Computed values

We ran LDA on antipolar orthorhombic (Pbca) HfO2 with Lu on 6.25% of the cation sites and compensating vacancies on 1.56% of the O sites (clamped to the polar phase's (111) plane at 0% biaxial strain, in its own lowest orientation, one quasi-random Hf30Lu2O63 cell) (remark: not checked against measurements) and found that its shortest lattice parameter of the pseudocubic cell is 4.965 Å, its pseudocubic lattice parameter b_pc, with a_pc ≤ b_pc ≤ c_pc is 5.029 Å and its pseudocubic long-axis length is 5.182 Å. We ran r²SCAN on La/Ta-codoped Hf0.5Zr0.5O2 in the antipolar Pbca phase, 6.25 cation% La and 6.25 cation% Ta (clamped to the polar phase's (001) plane at +2% biaxial strain, in its own lowest orientation, one quasi-random Hf14Zr14La2Ta2O64 cell) (remark: not checked against measurements) and found that its shortest lattice parameter of the pseudocubic cell is 4.981 Å, its pseudocubic lattice parameter b_pc, with a_pc ≤ b_pc ≤ c_pc is 5.191 Å and its pseudocubic long-axis length is 5.397 Å. When the polar Pca2₁ phase of Hf0.5Zr0.5O2 with 6.25 cat.% Er and compensating vacancies on 1.56% of O sites (clamped to the polar phase's (111) plane at -2% biaxial strain, in its own lowest orientation, one quasi-random Hf15Zr15Er2O63 cell) is calculated with r²SCAN (remark: not checked against measurements), the shortest lattice parameter of the pseudocubic cell is 5.044 Å, the pseudocubic lattice parameter b_pc, with a_pc ≤ b_pc ≤ c_pc is 5.075 Å and the pseudocubic long-axis length is 5.225 Å. We ran GGA-PBEsol on terbium-doped Hf0.5Zr0.5O2, antipolar orthorhombic phase (Pbca), 6.25% of cation sites doped, 1.56% of oxygen sites vacant as compensation (stress-free, one quasi-random Hf15Zr15Tb2O63 cell) (remark: not checked against measurements) and found that its shortest lattice parameter of the pseudocubic cell is 5.025 Å, its pseudocubic lattice parameter b_pc, with a_pc ≤ b_pc ≤ c_pc is 5.089 Å and its pseudocubic long-axis length is 5.248 Å. We ran GGA-PBEsol on antipolar orthorhombic (Pbca) Hf0.5Zr0.5O2 with Al on 12.5% of the cation sites and compensating vacancies on 3.12% of the O sites (clamped to the polar phase's (001) plane at 0% biaxial strain, in its own lowest orientation, one quasi-random Hf14Zr14Al4O62 cell) (remark: not checked against measurements) and found that its shortest lattice parameter of the pseudocubic cell is 4.995 Å, its pseudocubic lattice parameter b_pc, with a_pc ≤ b_pc ≤ c_pc is 5.009 Å and its pseudocubic long-axis length is 5.218 Å. When magnesium-doped Hf0.5Zr0.5O2, antipolar orthorhombic phase (Pbca), 6.25% of cation sites doped, 3.12% of oxygen sites vacant as compensation (clamped to the polar phase's (001) plane at 0% biaxial strain, in its own lowest orientation, one quasi-random Hf15Zr15Mg2O62 cell) is calculated with LDA (remark: not checked against measurements), the shortest lattice parameter of the pseudocubic cell is 5.002 Å, the pseudocubic lattice parameter b_pc, with a_pc ≤ b_pc ≤ c_pc is 5.025 Å and the pseudocubic long-axis length is 5.167 Å. When yttrium and molybdenum co-doped HfO2, monoclinic P21/c polymorph, 6.25% and 3.12% of cation sites respectively (stress-free, one quasi-random Hf29Y2MoO64 cell) is calculated with r²SCAN (remark: not checked against measurements), the shortest lattice parameter of the pseudocubic cell is 5.127 Å, the pseudocubic lattice parameter b_pc, with a_pc ≤ b_pc ≤ c_pc is 5.194 Å and the pseudocubic long-axis length is 5.310 Å. When tetragonal HfO2 (P42/nmc) with cation sites 3.12% occupied by Mg and O sites 1.56% vacant for compensation and 1.56% vacant uncompensated (stress-free, one quasi-random Hf31MgO62 cell) is calculated with LDA (remark: not checked against measurements; the atoms moved further after the cell was relaxed, which leaves some stress), the shortest lattice parameter of the pseudocubic cell is 5.004 Å, the pseudocubic lattice parameter b_pc, with a_pc ≤ b_pc ≤ c_pc is 5.006 Å and the pseudocubic long-axis length is 5.095 Å. We ran r²SCAN on the P21/c monoclinic phase of Hf0.5Zr0.5O2 with Tm dopants at 12.5% of cation sites and charge-neutralizing O vacancies at 3.12% of sites (stress-free, one quasi-random Hf14Zr14Tm4O62 cell) (remark: not checked against measurements) and found that its shortest lattice parameter of the pseudocubic cell is 5.174 Å, its pseudocubic lattice parameter b_pc, with a_pc ≤ b_pc ≤ c_pc is 5.217 Å and its pseudocubic long-axis length is 5.332 Å. When gallium-doped Hf0.25Zr0.75O2, antipolar orthorhombic phase (Pbca), 12.5% of cation sites doped, 3.12% of oxygen sites vacant as compensation (stress-free, one quasi-random Zr21Hf7Ga4O62 cell) is calculated with LDA (remark: not checked against measurements), the shortest lattice parameter of the pseudocubic cell is 4.985 Å, the pseudocubic lattice parameter b_pc, with a_pc ≤ b_pc ≤ c_pc is 5.014 Å and the pseudocubic long-axis length is 5.139 Å. When polar o-ZrO2 with 12.5% of the cations replaced by Ti (clamped to the polar phase's (001) plane at 0% biaxial strain, in its own lowest orientation, one quasi-random Zr28Ti4O64 cell) is calculated with LDA (remark: not checked against measurements), the shortest lattice parameter of the pseudocubic cell is 4.971 Å, the pseudocubic lattice parameter b_pc, with a_pc ≤ b_pc ≤ c_pc is 4.999 Å and the pseudocubic long-axis length is 5.186 Å. We ran GGA-PBEsol on lanthanum-doped ZrO2, antipolar orthorhombic phase (Pbca), 6.25% of cation sites doped, 1.56% of oxygen sites vacant as compensation (clamped to the polar phase's (111) plane at -1% biaxial strain, in its own lowest orientation, one quasi-random Zr30La2O63 cell) (remark: not checked against measurements) and found that its shortest lattice parameter of the pseudocubic cell is 5.034 Å, its pseudocubic lattice parameter b_pc, with a_pc ≤ b_pc ≤ c_pc is 5.093 Å and its pseudocubic long-axis length is 5.257 Å. When antipolar orthorhombic (Pbca) Hf0.5Zr0.5O2 (clamped to the polar phase's (101) plane at -1% biaxial strain, in its own lowest orientation, one quasi-random Hf16Zr16O64 cell) is calculated with r2SCAN+rVV10 (remark: not checked against measurements), the shortest lattice parameter of the pseudocubic cell is 4.989 Å, the pseudocubic lattice parameter b_pc, with a_pc ≤ b_pc ≤ c_pc is 5.056 Å and the pseudocubic long-axis length is 5.233 Å. When Ga/P-codoped Hf0.5Zr0.5O2 in the antipolar Pbca phase, 3.12 cation% Ga and 3.12 cation% P (stress-free, one quasi-random Hf15Zr15GaPO64 cell) is calculated with r²SCAN (remark: not checked against measurements), the shortest lattice parameter of the pseudocubic cell is 5.026 Å, the pseudocubic lattice parameter b_pc, with a_pc ≤ b_pc ≤ c_pc is 5.087 Å and the pseudocubic long-axis length is 5.250 Å. When oxygen-deficient ferroelectric o-phase ZrO2 (Pca2_1), uncompensated, O-site vacancy fraction 3.12% (clamped to the polar phase's (111) plane at 0% biaxial strain, in its own lowest orientation, Zr32O62 cell) is calculated with LDA (remark: not checked against measurements), the shortest lattice parameter of the pseudocubic cell is 5.012 Å, the pseudocubic lattice parameter b_pc, with a_pc ≤ b_pc ≤ c_pc is 5.013 Å and the pseudocubic long-axis length is 5.210 Å. We ran LDA on Sc-doped tetragonal (P42/nmc) ZrO2 with Sc on 12.5% of cation sites and compensating vacancies on 3.12% of O sites (clamped to the polar phase's (001) plane at 0% biaxial strain, in its own lowest orientation, one quasi-random Zr28Sc4O62 cell) (remark: not checked against measurements) and found that its shortest lattice parameter of the pseudocubic cell is 5.011 Å, its pseudocubic lattice parameter b_pc, with a_pc ≤ b_pc ≤ c_pc is 5.025 Å and its pseudocubic long-axis length is 5.148 Å.